Calculations on K₂Ca₂AsSb [P4mm] with LAK yield a formation energy of -0.90 eV per atom.

Calculations on Re3P2S3 [P-62m] with PBE yield a formation energy of 0.11 eV per atom.

With LDA, we obtain for Ni₅S₈ [C2/m] (remark: doubtful: it includes the strain energy of another functional's geometry) a formation energy of -0.45 eV per atom.

Calculations on HfRu₂IrO₈ [C2/m] with PBE yield a formation energy of -1.50 eV per atom.

Calculations on RuMoN₂ [R3̄m] with WC (remark: doubtful: it includes the strain energy of another functional's geometry) yield a formation energy of 0.20 eV per atom.

Calculations on WVGe₂Si₂ [P4mm] with PBE (remark: doubtful: it includes the strain energy of another functional's geometry) yield a formation energy of -0.15 eV per atom.

Calculations on HfMoN₂ [P6̄m2] with PBE yield a formation energy of -0.83 eV per atom.

With PBEsol, we obtain for AgCuN [P6̄m2] a formation energy of 0.57 eV per atom.

With PBEsol, we obtain for NiCu₇In₄ [P3̄m1] a formation energy of 0.02 eV per atom.

With r²SCAN, we obtain for NbTaMo₂ [Fm3̄m] (remark: doubtful: it includes the strain energy of another functional's geometry) a formation energy of -0.16 eV per atom.

Calculations on Li₂Ta₂P₃Cl₃ [Amm2] with r²SCAN (remark: doubtful: it includes the strain energy of another functional's geometry) yield a formation energy of -0.70 eV per atom.

Calculations on PbSnAs₂ [R3m] with PBE+D3 yield a formation energy of 0.03 eV per atom.

Calculations on LuNbO4 [P-4m2] with SCAN yield a formation energy of -3.29 eV per atom.

Calculations on Na₄Zn₄AsP₃ [P4̄3m] with PBEsol (remark: doubtful: it includes the strain energy of another functional's geometry) yield a formation energy of -0.22 eV per atom.

With PBEsol, we obtain for CsLiTa₂O₆ [Pmm2] a formation energy of -2.62 eV per atom.

Calculations on Sr₂NbSnO₆ [P4/mmm] with PBE (remark: doubtful: it includes the strain energy of another functional's geometry) yield a formation energy of -2.47 eV per atom.

Calculations on IrAl₂ [I4/mmm] with MACE-MPA-0 (machine-learned potential) yield a formation energy of -0.71 eV per atom.

With PET-OMAD-S (machine-learned potential), we obtain for Cs₃LuBr₆ [Fm3̄m] a formation energy of -1.81 eV per atom.

Calculations on Sn2TiSiO8 [Cmm2] with r²SCAN (remark: doubtful: it includes the strain energy of another functional's geometry) yield a formation energy of -2.47 eV per atom.

Calculations on Ag₃SI [Pm3̄m] with PBE yield a formation energy of -0.08 eV per atom.

Calculations on HfTeO₄ [Cmmm] with PBEsol yield a formation energy of -2.25 eV per atom.

With MACE-MPA-0 (machine-learned potential), we obtain for FeB-type MnB a formation energy of -0.55 eV per atom. In experiments on it, the formation enthalpy is -75.3 kJ/mol, or -0.39 eV/atom (orthorhombic, 298.15 K).

With PET-OMat-S (machine-learned potential), we obtain for Sn₅C₄Ge [R3m] (remark: doubtful: it includes the strain energy of another functional's geometry) a formation energy of 0.74 eV per atom.

Calculations on Ta₅Ge₃ [P6₃/mcm] with PBE (remark: doubtful: it includes the strain energy of another functional's geometry) yield a formation energy of -0.25 eV per atom.

Calculations on B20 MnSi with LDA (remark: doubtful: it includes the strain energy of another functional's geometry) yield a formation energy of -0.49 eV per atom. In the lab, MnSi (P213) shows a formation enthalpy of -0.312 eV/atom.

With PBEsol, we obtain for WSi₂ [Fm3̄m] (remark: doubtful: it includes the strain energy of another functional's geometry) a formation energy of 0.49 eV per atom. As measured, WSi2 (I4/mmm) has a formation enthalpy of -22.4 kcal/mol (298 K).

With LDA, we obtain for SnMoS₂Se₂ [Cm] a formation energy of -0.44 eV per atom.

Calculations on Li2Mn2PAs [P4mm] with PBE yield a formation energy of -0.57 eV per atom.

Calculations on ZrNbCN [P4/mmm] with PBEsol yield a formation energy of -1.25 eV per atom.

Calculations on AlB₃N₄ [Pmm2] with LDA yield a formation energy of -1.15 eV per atom.

With PBE, we obtain for MgCuO₂ [R3̄m] a formation energy of -1.49 eV per atom.

Calculations on KCo₂Ga₉ [P6/mmm] with MACE-MPA-0 (machine-learned potential) yield a formation energy of -0.24 eV per atom.